HSE06 run on tetragonal Br₄CsIPb₂ (I4/mcm) finished: calculated electronic band gap = 3.27 eV
r2SCAN+rVV10 run on K2FeI4 (P21/m) finished: maximum local magnetic moment = 3.43 μ_B, Js = 0.00 T, energy change from FM to the most stable non-FM ordering = -3 meV per magnetic atom